Computed values

Ga₃AlN₂As₂ in P3m1
functional: r2SCAN
density: 5.258 g/cm³
mean distance to the nearest neighbour: 2.111 Å
lattice constant a: 3.579 Å
lattice constant c: 11.79 Å